Calculated properties

Calculations on the reaction HfCl4 → HfCl3* + Cl* at a full inhibitor layer of hexafluoroacetylacetone (enol) (bound by Hhfac → C5HO2F6* + ½ H2; 2.0 per nm²) on bare W(110) slab (in-plane cell area 1.48 nm²) with r2SCAN+rVV10 (remark: an unconfirmed saddle) yield a Bader charge of the reacting W atom at the transition state of 0.36 e, a Bader charge of the reacting Hf atom at the transition state of 2.17 e and a Bader charge of the reacting Cl atom at the transition state of -0.58 e.